Compound, Space group, Case, Theory, Remark, Result
amorphous In-Ga oxide (In:Ga = 1:1), -, "O atom (bonded to 1 In and 3 Ga at 1.85 to 2.42 Å), defect-free, quenched sample 5", LAK on r²SCAN geometries, such values missed their lab check; a learned potential made the glass, nuclear quadrupole coupling constant C_Q of ¹⁷O 3.32 MHz
interstitially incorporated Zn in amorphous Ru₇₀Ta₃₀, -, "relaxation started from the biggest holes in the network, averaged over sites", RPBE on r²SCAN geometries, the same calculation in r2SCAN missed its lab check; a learned potential made the glass; some hops end in hardly any well; other atoms move most in some hops; single hops understate the barrier to diffusion, smallest single-jump activation barrier 1.31 eV
α-Al₂O₃, "R3̄c, #167", "lanthanum atom occupying an aluminum lattice site next to a zirconium atom occupying an aluminum lattice site (LaAl–ZrAl), energetically preferred configuration in each charge state", hybrid DFT (HSE06), the supercell may bias an open shell's anisotropy; not checked against measurements, "biaxial strain coefficient of the formation energy, (001) plane, tensile strain positive, charge state q = 0 -1005 meV/%; ∂E_form/∂ε for [100] uniaxial loading with free lateral relaxation, tensile strain positive, charge 0 -352 meV/%"
amorphous oxide with a metal composition of In:Ga:Zn = 4:2:3, -, "O atom (bonded to 1 In and 2 Ga; 3.02 Å from the defect) at an O vacancy (charge +2; the missing O was bonded to 1 In, 1 Ga and 1 Zn; nearest metals In at 2.3 Å, Zn at 2.7 Å, Zn at 2.7 Å, Ga at 3.2 Å and Ga at 3.4 Å)", DFT (r2SCAN), "not checked against measurements; a learned potential made the glass; includes a lasting rearrangement of the glass; without the cell's charged background, about 0.2 eV higher per unit of positive charge; with the core hole its sign may differ", "initial-state O 1s core-level binding energy shift relative to the O average in the defect-free film 0.24 eV; O 1s binding energy shift in the initial-state approximation, relative to the same atom without the defect 0.24 eV"
Si dangling bond (backed by two O and one Si) with B in place of the Si near the interface of SiO2 on Si(111), -, distance from interface 1 into the amorphous SiO₂: 1.4 Å, HISS, one site in one model; shallow levels aren't counted, Fermi-level-independent charge state within the band gap of Si 0.00 e
lone Cd atom on a substrate-free pristine 1T-PtS₂ single layer, -, "adsorbed state, relaxed", r²SCAN+rVV10, -, net Bader charge of Cd 0.42 e; local magnetic moment on the Cd atom from Hirshfeld partitioning 0.00 Bohr magnetons; total magnetic moment 0.0 Bohr magnetons; nearest-neighbour Cd–S distance 2.86 Å
cubic GaP, -, "oxygen atom occupying a phosphorus lattice site next to hydrogen at an interstitial site (O_P–Hᵢ), q = 0", DFT (r2SCAN), "such values missed their lab check, which had only other elements; one k-point can split like atoms by about 0.3 eV", "Ga 2p ΔBE (initial state, defective minus perfect crystal, 3-atom average at 2.2 Å from the defect center) 0.52 eV; defect-induced change in the 2p binding energy of one gallium atom 2.5 Å from the center of the defect (initial-state model, relative to the perfect crystal) -0.98 eV; defect-induced change in the 2p binding energy of one phosphorus atom 3.7 Å from the center of the defect (initial-state model, relative to the perfect crystal) 0.10 eV; P 2p ΔBE (initial state, defective minus perfect crystal, 3-atom average at 3.9 Å from the defect center) -0.16 eV; P 2p ΔBE (initial state, defective minus perfect crystal, 3-atom average at 4.0 Å from the defect center) -0.06 eV; Ga 2p ΔBE (initial state, defective minus perfect crystal, 3-atom average at 4.6 Å from the defect center) -0.06 eV"
amorphous In-Ga-O with In:Ga = 1:2, -, "O atom (bonded to 3 Ga; to 1 In and 2 Ga without the defect; 2.58 Å from the defect) at an O vacancy (charge +2; the missing O was bonded to 1 In and 2 Ga; nearest metals Ga at 2.1 Å, Ga at 2.4 Å, Ga at 2.8 Å, In at 3.2 Å and Ga at 3.4 Å)", DFT (r2SCAN), "not checked against measurements; a learned potential made the glass; includes a lasting rearrangement of the glass; without the cell's charged background, about 0.2 eV higher per unit of positive charge; with the core hole its sign may differ", "initial-state O 1s core-level binding energy shift relative to the O average in the defect-free film -0.21 eV; O 1s binding energy shift in the initial-state approximation, relative to the same atom without the defect 0.08 eV"
oxygen interstitial close to the amorphous HfO₂/amorphous In₂O₃ interface, -, "on the amorphous In₂O₃ side of interface 2 at 2.9 Å, 1 Hf + 2 In neighbours in the +1 state and 4 In in the -2 state", TASK, one site in one model; the glass itself may hold the carrier; the defect moves or rebonds away from this site; not converged with the cell's size; the same calculation in HSE06 missed its lab check, Fermi level above the amorphous In₂O₃ VBM at which charge states 0 and -2 have equal formation energy 1.39 eV
clean C54-TiSi₂(001), -, "C atom (bonded to 3 H and N; one of 4 alike) of intact adsorbed Hf(NEtMe)4, adsorbed at a surface density of 0.64 × 10¹⁴ per cm²", PBEsol ΔSCF on r²SCAN+rVV10 geometries, "not checked against measurements; the thin slab distorts; the surface is metastable, as it has a lower form", "core-level C 1s binding-energy shift (relative to C bonded to 3 H and N in gaseous Hf(NEtMe)4, a mean over 4 such atoms, after adding the adsorbate-free surface's work function) -1.41 eV"
am-Ga₂O₃, -, "O atom (bonded to 3 Ga; 2.41 Å from the defect) at an O vacancy with one H 2.6 Å away (charge -1; as H on metal; the missing O was bonded to 4 Ga; the metals nearest to the vacant site are Ga at 1.5 Å, Ga at 1.8 Å, Ga at 2.3 Å, Ga at 2.3 Å and Ga at 3.3 Å)", HSE06 on r²SCAN geometries, such values missed their lab check; a learned potential made the glass; metals trap two of the electrons, nuclear quadrupole coupling constant C_Q of ¹⁷O 5.75 MHz
elementary step Al(C₂H₅)₂Cl* → Al(C₂H₅)Cl* + C₂H₅* over Al/Cu-terminated CuAl₂(101) (θ phase), -, -, RPBE//rev-vdW-DF2, this method puts whole depositions too far uphill, "reaction energy E_rxn, non-interacting separate adsorbates -0.07 eV"